DFT results

Crystal; Space group; Case; Theory; Remark; E_form [eV]
MgZnGa; C2/m; neutral missing gallium atom, 24 atoms per supercell, pure elements as reference; MACE-MPA-0 (machine-learned potential); doubtful: a label or description may not fit the structure that was computed; 0.41
Ga4AlP3Sb2; Cm; neutral phosphorus on the gallium site (site 2 of 4), 30 atoms per supercell, pure elements as reference; r²SCAN; -; 2.24